First-principles data

1. La4In4O11 (space group No. 1): AMSET without the carriers' screening of phonons (r2SCAN's bands fitted to HSE06's, with spin-orbit coupling) AMSET-calculated electron mobility μe at 900 K 2 cm2/V·s, maximum n-type power factor at 900 K (AMSET) 2.6 μW/(cm K²), AMSET-predicted Seebeck coefficient α at 900 K for 10¹⁹ cm⁻³ electron doping -462 μV K⁻¹, peak n-type ZT at 900 K with an assumed lattice thermal conductivity 0.21, μe (AMSET, 900 K, second-best axis) 1 cm2/V·s, Fröhlich scattering rate for electrons in the pristine material at 900 K 876.9 per ps
2. Pb2Bi2O2S3 (space group C2/m): AMSET without the carriers' screening of phonons (r2SCAN's bands fitted to HSE06's, with spin-orbit coupling) AMSET-calculated electron mobility μe at 900 K 11 cm2/V·s, maximum n-type power factor at 900 K (AMSET) 9.9 μW/(cm K²), AMSET-predicted Seebeck coefficient α at 900 K for 10¹⁹ cm⁻³ electron doping -405 μV K⁻¹, peak n-type ZT at 900 K with an assumed lattice thermal conductivity 0.57, μe (AMSET, 900 K, second-best axis) 8 cm2/V·s, Fröhlich scattering rate for electrons in the pristine material at 900 K 318.0 per ps
3. Zn3SeS2 (space group No. 9): AMSET without the carriers' screening of phonons (r2SCAN's bands fitted to HSE06's, with spin-orbit coupling) AMSET-calculated electron mobility μe at 900 K 57 cm2/V·s, maximum n-type power factor at 900 K (AMSET) 4.7 μW/(cm K²), AMSET-predicted Seebeck coefficient α at 900 K for 10¹⁹ cm⁻³ electron doping -227 μV K⁻¹, peak n-type ZT at 900 K with an assumed lattice thermal conductivity 0.33, μe (AMSET, 900 K, second-best axis) 56 cm2/V·s, Fröhlich scattering rate for electrons in the pristine material at 900 K 144.0 per ps
4. La6WO12 (space group No. 148): AMSET without the carriers' screening of phonons (r2SCAN's bands fitted to HSE06's, with spin-orbit coupling) AMSET-calculated electron mobility μe at 900 K 0.0 cm2/V·s, maximum n-type power factor at 900 K (AMSET) 0.2 μW/(cm K²), AMSET-predicted Seebeck coefficient α at 900 K for 10¹⁹ cm⁻³ electron doping -592 μV K⁻¹, peak n-type ZT at 900 K with an assumed lattice thermal conductivity 0.02, μe (AMSET, 900 K, second-best axis) 0.0 cm2/V·s, Fröhlich scattering rate for electrons in the pristine material at 900 K 400.1 per ps
5. α′-Ga2S3 (space group No. 9): AMSET without the carriers' screening of phonons (r2SCAN's bands fitted to HSE06's, with spin-orbit coupling) AMSET-calculated electron mobility μe at 900 K 20 cm2/V·s, maximum n-type power factor at 900 K (AMSET) 3.2 μW/(cm K²), AMSET-predicted Seebeck coefficient α at 900 K for 10¹⁹ cm⁻³ electron doping -281 μV K⁻¹, peak n-type ZT at 900 K with an assumed lattice thermal conductivity 0.24, μe (AMSET, 900 K, second-best axis) 16 cm2/V·s, Fröhlich scattering rate for electrons in the pristine material at 900 K 231.7 per ps
6. Y3GaS6 (space group Cmc21), temperature: 900, carriers: electrons, doping: 19: AMSET, without screening, in r2SCAN with spin-orbit coupling AMSET-calculated electron mobility μe at 900 K 3 cm2/V·s, AMSET-predicted Seebeck coefficient α at 900 K for 10¹⁹ cm⁻³ electron doping -510 μV K⁻¹, maximum n-type power factor at 900 K (AMSET) 6.4 μW/(cm K²)
7. Zn2Ge3O8 (space group No. 212): AMSET without the carriers' screening of phonons (r2SCAN's bands fitted to HSE06's, with spin-orbit coupling) AMSET-calculated electron mobility μe at 900 K 17 cm2/V·s, maximum n-type power factor at 900 K (AMSET) 2.9 μW/(cm K²), AMSET-predicted Seebeck coefficient α at 900 K for 10¹⁹ cm⁻³ electron doping -268 μV K⁻¹, peak n-type ZT at 900 K with an assumed lattice thermal conductivity 0.20, μe (AMSET, 900 K, second-best axis) 17 cm2/V·s, Fröhlich scattering rate for electrons in the pristine material at 900 K 302.5 per ps
8. K2SnO3 (space group No. 62): AMSET without the carriers' screening of phonons (r2SCAN's bands fitted to HSE06's, with spin-orbit coupling) AMSET-calculated electron mobility μe at 900 K 5 cm2/V·s, maximum n-type power factor at 900 K (AMSET) 1.7 μW/(cm K²), AMSET-predicted Seebeck coefficient α at 900 K for 10¹⁹ cm⁻³ electron doping -329 μV K⁻¹, peak n-type ZT at 900 K with an assumed lattice thermal conductivity 0.14, μe (AMSET, 900 K, second-best axis) 5 cm2/V·s, Fröhlich scattering rate for electrons in the pristine material at 900 K 707.4 per ps
9. Sr2ZnGe2O7 melilite: AMSET without the carriers' screening of phonons (r2SCAN's bands fitted to HSE06's, with spin-orbit coupling) AMSET-calculated electron mobility μe at 900 K 6 cm2/V·s, maximum n-type power factor at 900 K (AMSET) 1.9 μW/(cm K²), AMSET-predicted Seebeck coefficient α at 900 K for 10¹⁹ cm⁻³ electron doping -317 μV K⁻¹, peak n-type ZT at 900 K with an assumed lattice thermal conductivity 0.14, μe (AMSET, 900 K, second-best axis) 6 cm2/V·s, Fröhlich scattering rate for electrons in the pristine material at 900 K 675.1 per ps
10. Zn4SeS3 (space group R3m): AMSET without the carriers' screening of phonons (r2SCAN's bands fitted to HSE06's, with spin-orbit coupling) AMSET-calculated electron mobility μe at 900 K 52 cm2/V·s, maximum n-type power factor at 900 K (AMSET) 4.7 μW/(cm K²), AMSET-predicted Seebeck coefficient α at 900 K for 10¹⁹ cm⁻³ electron doping -234 μV K⁻¹, peak n-type ZT at 900 K with an assumed lattice thermal conductivity 0.33, μe (AMSET, 900 K, second-best axis) 53 cm2/V·s, Fröhlich scattering rate for electrons in the pristine material at 900 K 147.3 per ps
11. Ca2BiScO6 (space group P21/c): AMSET without the carriers' screening of phonons (r2SCAN's bands fitted to HSE06's, with spin-orbit coupling) AMSET-calculated electron mobility μe at 900 K 3 cm2/V·s, maximum n-type power factor at 900 K (AMSET) 3.6 μW/(cm K²), AMSET-predicted Seebeck coefficient α at 900 K for 10¹⁹ cm⁻³ electron doping -439 μV K⁻¹, peak n-type ZT at 900 K with an assumed lattice thermal conductivity 0.26, μe (AMSET, 900 K, second-best axis) 3 cm2/V·s, Fröhlich scattering rate for electrons in the pristine material at 900 K 684.3 per ps
12. ZrS2 (space group No. 164): AMSET without the carriers' screening of phonons (r2SCAN's bands fitted to HSE06's, with spin-orbit coupling) AMSET-calculated electron mobility μe at 900 K 6 cm2/V·s, maximum n-type power factor at 900 K (AMSET) 23.5 μW/(cm K²), AMSET-predicted Seebeck coefficient α at 900 K for 10¹⁹ cm⁻³ electron doping -542 μV K⁻¹, peak n-type ZT at 900 K with an assumed lattice thermal conductivity 1.05, μe (AMSET, 900 K, second-best axis) 8 cm2/V·s, Fröhlich scattering rate for electrons in the pristine material at 900 K 398.3 per ps
13. Pb2P2Se6 (space group No. 14), temperature: 900, bands: hse06, carriers: electrons, doping: 19: AMSET without the carriers' screening of phonons (r2SCAN's bands fitted to HSE06's, with spin-orbit coupling) AMSET-calculated electron mobility μe at 900 K 3 cm2/V·s, μe (AMSET, 900 K, second-best axis) 2 cm2/V·s, fraction of electron scattering due to polar phonons in the pure crystal at 900 K 99 %, Fröhlich scattering rate for electrons in the pristine material at 900 K 610.9 per ps, μe (n = 10¹⁹ cm⁻³, 900 K, AMSET) 3 cm2/V·s, n-type electrical conductivity from AMSET at a carrier density of 10¹⁹ cm⁻³ and T = 900 K 4 S/cm
14. ε-Ag2V4O11 (space group C2/m): AMSET without the carriers' screening of phonons (r2SCAN's bands fitted to HSE06's, with spin-orbit coupling) AMSET-calculated electron mobility μe at 900 K 1 cm2/V·s, maximum n-type power factor at 900 K (AMSET) 3.0 μW/(cm K²), AMSET-predicted Seebeck coefficient α at 900 K for 10¹⁹ cm⁻³ electron doping -526 μV K⁻¹, peak n-type ZT at 900 K with an assumed lattice thermal conductivity 0.24, μe (AMSET, 900 K, second-best axis) 0.0 cm2/V·s, Fröhlich scattering rate for electrons in the pristine material at 900 K 857.4 per ps
15. Na2UTeO7 (space group Ama2), temperature: 900, carriers: electrons, doping: 19: AMSET, without screening, in r2SCAN with spin-orbit coupling AMSET-calculated electron mobility μe at 900 K 0.0 cm2/V·s, AMSET-predicted Seebeck coefficient α at 900 K for 10¹⁹ cm⁻³ electron doping -646 μV K⁻¹, maximum n-type power factor at 900 K (AMSET) 0.0 μW/(cm K²)
16. Ga8O5(BO4)(BO3)3 (space group Cm): AMSET without the carriers' screening of phonons (r2SCAN's bands fitted to HSE06's, with spin-orbit coupling) AMSET-calculated electron mobility μe at 900 K 7 cm2/V·s, maximum n-type power factor at 900 K (AMSET) 2.0 μW/(cm K²), AMSET-predicted Seebeck coefficient α at 900 K for 10¹⁹ cm⁻³ electron doping -311 μV K⁻¹, peak n-type ZT at 900 K with an assumed lattice thermal conductivity 0.15, μe (AMSET, 900 K, second-best axis) 7 cm2/V·s, Fröhlich scattering rate for electrons in the pristine material at 900 K 501.5 per ps
17. Li2BaSiTe4 (space group No. 121): AMSET without the carriers' screening of phonons (r2SCAN's bands fitted to HSE06's, with spin-orbit coupling) AMSET-calculated electron mobility μe at 900 K 18 cm2/V·s, maximum n-type power factor at 900 K (AMSET) 4.6 μW/(cm K²), AMSET-predicted Seebeck coefficient α at 900 K for 10¹⁹ cm⁻³ electron doping -312 μV K⁻¹, peak n-type ZT at 900 K with an assumed lattice thermal conductivity 0.32, μe (AMSET, 900 K, second-best axis) 16 cm2/V·s, Fröhlich scattering rate for electrons in the pristine material at 900 K 258.6 per ps
18. In3GaO6 (space group No. 148): AMSET without the carriers' screening of phonons (r2SCAN's bands fitted to HSE06's, with spin-orbit coupling) AMSET-calculated electron mobility μe at 900 K 27 cm2/V·s, maximum n-type power factor at 900 K (AMSET) 2.9 μW/(cm K²), AMSET-predicted Seebeck coefficient α at 900 K for 10¹⁹ cm⁻³ electron doping -238 μV K⁻¹, peak n-type ZT at 900 K with an assumed lattice thermal conductivity 0.21, μe (AMSET, 900 K, second-best axis) 27 cm2/V·s, Fröhlich scattering rate for electrons in the pristine material at 900 K 254.5 per ps
19. Sr3Al2O6 (space group No. 139): AMSET without the carriers' screening of phonons (r2SCAN's bands fitted to HSE06's, with spin-orbit coupling) AMSET-calculated electron mobility μe at 900 K 3 cm2/V·s, maximum n-type power factor at 900 K (AMSET) 2.5 μW/(cm K²), AMSET-predicted Seebeck coefficient α at 900 K for 10¹⁹ cm⁻³ electron doping -399 μV K⁻¹, peak n-type ZT at 900 K with an assumed lattice thermal conductivity 0.18, μe (AMSET, 900 K, second-best axis) 4 cm2/V·s, Fröhlich scattering rate for electrons in the pristine material at 900 K 770.3 per ps
20. SrZn2N2 (space group No. 164): AMSET without the carriers' screening of phonons (r2SCAN's bands fitted to HSE06's, with spin-orbit coupling) AMSET-calculated electron mobility μe at 900 K 60 cm2/V·s, maximum n-type power factor at 900 K (AMSET) 4.0 μW/(cm K²), AMSET-predicted Seebeck coefficient α at 900 K for 10¹⁹ cm⁻³ electron doping -207 μV K⁻¹, peak n-type ZT at 900 K with an assumed lattice thermal conductivity 0.28, μe (AMSET, 900 K, second-best axis) 61 cm2/V·s, Fröhlich scattering rate for electrons in the pristine material at 900 K 147.9 per ps
21. MgZn4Se5 (space group No. 156): AMSET without the carriers' screening of phonons (r2SCAN's bands fitted to HSE06's, with spin-orbit coupling) AMSET-calculated electron mobility μe at 900 K 65 cm2/V·s, maximum n-type power factor at 900 K (AMSET) 3.8 μW/(cm K²), AMSET-predicted Seebeck coefficient α at 900 K for 10¹⁹ cm⁻³ electron doping -201 μV K⁻¹, peak n-type ZT at 900 K with an assumed lattice thermal conductivity 0.27, μe (AMSET, 900 K, second-best axis) 72 cm2/V·s, Fröhlich scattering rate for electrons in the pristine material at 900 K 138.2 per ps
22. RbMg4P3 (space group No. 166): AMSET without the carriers' screening of phonons (r2SCAN's bands fitted to HSE06's, with spin-orbit coupling) AMSET-calculated electron mobility μe at 900 K 11 cm2/V·s, maximum n-type power factor at 900 K (AMSET) 14.3 μW/(cm K²), AMSET-predicted Seebeck coefficient α at 900 K for 10¹⁹ cm⁻³ electron doping -451 μV K⁻¹, peak n-type ZT at 900 K with an assumed lattice thermal conductivity 0.79, μe (AMSET, 900 K, second-best axis) 16 cm2/V·s, Fröhlich scattering rate for electrons in the pristine material at 900 K 344.4 per ps
23. Sc2MoO6 (space group No. 136): AMSET without the carriers' screening of phonons (r2SCAN's bands fitted to HSE06's, with spin-orbit coupling) AMSET-calculated electron mobility μe at 900 K 1 cm2/V·s, maximum n-type power factor at 900 K (AMSET) 2.1 μW/(cm K²), AMSET-predicted Seebeck coefficient α at 900 K for 10¹⁹ cm⁻³ electron doping -543 μV K⁻¹, peak n-type ZT at 900 K with an assumed lattice thermal conductivity 0.18, μe (AMSET, 900 K, second-best axis) 0.0 cm2/V·s, Fröhlich scattering rate for electrons in the pristine material at 900 K 708.8 per ps
24. Lu3CuGeSe7 (space group No. 173): AMSET without the carriers' screening of phonons (r2SCAN's bands fitted to HSE06's, with spin-orbit coupling) AMSET-calculated electron mobility μe at 900 K 12 cm2/V·s, maximum n-type power factor at 900 K (AMSET) 6.0 μW/(cm K²), AMSET-predicted Seebeck coefficient α at 900 K for 10¹⁹ cm⁻³ electron doping -382 μV K⁻¹, peak n-type ZT at 900 K with an assumed lattice thermal conductivity 0.45, μe (AMSET, 900 K, second-best axis) 8 cm2/V·s, Fröhlich scattering rate for electrons in the pristine material at 900 K 275.6 per ps